Compound	Symmetry	Theory	Result
ordered Mg0.5Zn0.5S0.25Te0.75	Pmm2, #25	HSEsol	calculated direct band gap 2.004 eV
ZrPt7	Fm-3m	TM	calculated band gap Eg 0.00 eV